crystal & symmetry & system & functional & remark & result \\
\hline
Mg$_2$TaN$_3$ & C2/c, #15 & - & MS2 & doubtful: it includes the strain energy of another functional's geometry & formation energy -1.12 eV per atom \\
TlCu$_3$Se$_2$ & C2/m, #12 & (001)-plane biaxial strain: +3%, cell clamped out of plane & DFT (r2SCAN) & - & energy relative to the unstrained cell 10.59 meV/atom; mean in-plane stress, positive in tension 2.597 GPa \\
CrRu$_2$ZnHg & Pmmn, #59 & - & DFT-PBEsol & - & density 11.82 g/cm³; mean distance to the nearest neighbour 2.554 Å; lattice constant a 2.837 Å; lattice constant b 18.41 Å; lattice constant c 5.595 Å; mean distance from the Hg site to its 14 nearest neighbours 3.035 Å \\
P$_4$SiSe$_8$ & F$\bar{4}$3m, #216 & same cell size and shape as V$_4$SiSe$_8$ & hybrid DFT (HSE06) & - & calculated smallest direct gap 1.746 eV \\
MoPd$_5$Te & P4/mmm, #123 & - & DFT (r2SCAN) & - & density of states within about 0.4 eV of the Fermi level 0.886 states/eV per atom \\
CsCl-type USb & - & - & MS0 & - & net magnetic moment 1.46 μB per atom \\
Ba$_2$Bi$_2$O$_5$ & P2$_1$/c, #14 & - & DFT-PBEsol & - & volume 18.4 Å³ per atom \\
Hf$_4$TiAl$_3$ & Fmmm, #69 & - & SevenNet-l3i5 (machine-learned potential) & - & lowest optical phonon at the zone centre (negative if imaginary) 55.35 cm⁻¹ \\
CoMn & P4/mmm, #123 & - & DFT (LDA) & - & volume 9.8 Å³ per atom \\
Fe$_3$Pt$_2$PdNi$_2$ & Pmmm, #47 & - & DFT-PBEsol & - & net magnetic moment 1.38 μB per atom \\
SrRu$_2$Ga$_5$ & Immm, #71 & - & DFT (r2SCAN) & - & volume 18.6 Å³ per atom \\
V$_2$Cr$_2$Al$_5$ & Immm, #71 & biaxially strained by +1% in the (001) plane & DFT (r2SCAN) & - & volume 15.1 Å³ per atom \\
AuCu2In2 & I4mm & - & DFT-PBEsol & - & formation energy 0.02 eV per atom \\
BaVI$_4$ & P2/m, #10 & parallel spin alignment & rev-vdW-DF2 & - & lattice constant a 6.760 Å; lattice constant b 4.379 Å; lattice constant c 8.092 Å; density 4.830 g/cm³; mean distance to the nearest neighbour 2.975 Å \\
Co$_3$B$_2$ & P4/mbm, #127 & at a pressure of 6 GPa & DFT (r2SCAN) & - & net magnetic moment 0.52 μB per atom \\
Zr$_2$IrSi$_2$ & Immm, #71 & - & DFT (r2SCAN) & - & density 8.550 g/cm³; mean distance to the nearest neighbour 2.566 Å; lattice constant a 3.792 Å; lattice constant b 5.316 Å; lattice constant c 8.302 Å; mean distance from the Ir site to its 4 nearest neighbours 2.393 Å \\